Simulation summary

orthorhombic BaBiO2Cl (Cmcm), (100) surface, d_slab = 8.7 Å by PBE → ionization potential 4.54 eV
wurtzite CdO, (11-20) surface, d_slab = 5.5 Å by PBEsol → ionization potential 5.85 eV
3R-MoSe2 (R3m), sheet, 1 ML by LDA → ionization potential 5.44 eV
δ-GaSe, sheet, N = 3 layers by rev-vdW-DF2 → ionization potential 5.50 eV [experiment: GaSe (phase not stated): ionisation energy = 5.4 eV]
rhombohedral Sb2Te3 (R-3m), sheet, N = 3 layers by r2SCAN+D4 → ionization potential 4.57 eV
trigonal GeSi4C (P3m1), (11-20) surface, d_slab = 3.6 Å by PBE → ionization potential 4.79 eV
orthorhombic tin platinum selenide (SnPtSe4) (Imma), (110) surface, d_slab = 10.9 Å by r²SCAN → ionization potential 5.75 eV
bulk Janus 3R-MoSSe, sheet, N = 3 layers by r2SCAN+D3(BJ) (remark: doubtful) → ionization potential 3.88 eV
tetragonal titanium tungsten telluride (TiWTe8) (P422), (110) surface, d_slab = 9.1 Å by HSEsol (remark: doubtful: the step to a band edge, which was taken from another method's bands, may not hold here) → ionization potential 4.14 eV
trigonal ordered Cd0.5Zn0.5Te (P3m1), (11-20) surface, d_slab = 6.7 Å by HSE06 → ionization potential 5.99 eV
zinc-blende BP (F-43m), (110) surface, 6.4 Å film by PBEsol+D3(BJ) → ionization potential 5.70 eV
WSSe, S_{Se}⁰ in a sheet, cell size N_atoms = 36 by LDA (remark: doubtful) → ionization potential 5.40 eV
hexagonal CdTe, (10-10) surface, d_slab = 12.1 Å by WC → ionization potential 5.35 eV [experiment: CdTe (F-43m): ionisation energy = 5.9 eV (photoemission threshold)]
rhombohedral ordered GaTe0.5Se0.5 (R3m), sheet, N = 3 layers by LDA (remark: doubtful) → ionization potential 4.61 eV
rhombohedral CuInPI (R3m), (11-20) surface, d_slab = 18.6 Å by PBE → ionization potential 4.86 eV
BN (P-6m2), sheet, 2 layers by rVV10 (remark: doubtful) → ionization potential 5.89 eV